a mean-field microkinetic model on optB88-vdW//rev-vdW-DF2 (worse than guessing on published processes) gives Mo growth on Mo(321) by thermal ALD with CpMo(η³-allyl)(CO)2 as the precursor and O₂ followed by H₂ as co-reactants (doses: 10 Pa for 2 s then 100 Pa for 10 s then 100 Pa for 10 s, with 5 s purges) (remark: this model missed its lab check; every site acts as a step edge in the model; the precursor already loosens a ligand as it lands; the model has no sink for the precursor's carbon, so any that stays limits growth; saturation is unsure, as dense layers rebuild the surface; self-limited growth, with solid MoO2 favoured; not yet steady) a net Mo gain per ALD cycle at a substrate temperature of 200 °C of 1.7 atoms/nm².
a mean-field microkinetic model on RPBE//rev-vdW-DF2 (worse than guessing on published processes) predicts that thermal ALD of MoSi2 on Mo/Si-terminated tetragonal MoSi2(110) from Mo(N(CH3)2)4, then SiCl4, then H2 (doses: 10 Pa for 2 s then 100 Pa for 10 s then 100 Pa for 10 s, with 5 s purges) (remark: this model missed its lab check; growth from the precursor alone may be false; the model has no sink for the precursor's carbon, so any that stays limits growth; no growth of MoSi2; that may be false, as this functional puts deposition too far uphill) has a net Mo gain per ALD cycle at a substrate temperature of 100 °C of 0.00 atoms/nm², a net Si gain per ALD cycle at a substrate temperature of 100 °C of -0.10 atoms/nm², a net Mo gain per ALD cycle at a substrate temperature of 200 °C of 0.00 atoms/nm², a net Si gain per ALD cycle at a substrate temperature of 200 °C of 0.00 atoms/nm², a net Mo gain per ALD cycle at a substrate temperature of 300 °C of 0.00 atoms/nm² and a net Si gain per ALD cycle at a substrate temperature of 300 °C of 0.00 atoms/nm².